Computed values

We ran r²SCAN-L on ZrRh2 in Pnma and found that its density of states within about 0.4 eV of the Fermi level is 0.692 states/eV per atom.
When a free-standing 2D crystal of CrPO5 is calculated with DFT-PBEsol, the ionization energy is 6.9 eV.
When a (10-11)-oriented surface of Ba2SH2 in P-3m1 (10.2 Å thick) is calculated with TPSS, the electron affinity is 0.7 eV.
We ran DFT (LDA) on a (001)-oriented surface of MgNiO3 in Pnma (9.7 Å thick) and found that its density of states within about 0.2 eV of the Fermi level is 0.406 states/eV per atom.